Computed values

[r²SCAN+rVV10] rhombohedral Br₈GeK₆ (R3̄, rhombohedral): volume = 33.2 Å³ per atom
[r²SCAN] Ti8CN3 (C2/m): volume = 12.6 Å³ per atom
[r²SCAN] monoclinic CaO₁₃P₃Sb₃ (P2₁/m, monoclinic): volume = 15.2 Å³ per atom
[r²SCAN] hexagonal Cu₃In (P6₃/mmc, hexagonal): volume = 13.8 Å³ per atom